Q: What does MACE-MPA-0 (machine-learned potential) give for Zn3SSe2 (R3)?
A: The volume is 22.6 Å³ per atom.

Q: What does SevenNet-l3i5 (machine-learned potential) give for NbW2Mo2 (Cm)?
A: The volume is 16.4 Å³ per atom.

Task: estimate the DFT (r2SCAN) result for ordered Cd0.5Mg0.5Te (P3m1, No. 156).
Answer: volume 34.5 Å³ per atom

Q: What does PBE+D3 give for beta-Sn3N4?
A: The volume is 17.4 Å³ per atom.

Task: estimate the DFT-PBEsol result for MgHg2Zn3O6 (C2, No. 5).
Answer: volume 13.5 Å³ per atom

Q: What does DFT-PBEsol give for HfTi3NbN5 (Imm2, No. 44)?
A: The volume is 10.0 Å³ per atom.

Q: What does DFT-PBEsol give for Co2HfSi2 (I4/mmm)?
A: The volume is 13.0 Å³ per atom.

Task: estimate the PET-OMat-S (machine-learned potential) result for RuNi2Si6 (P-3m1, No. 164).
Answer: volume 14.0 Å³ per atom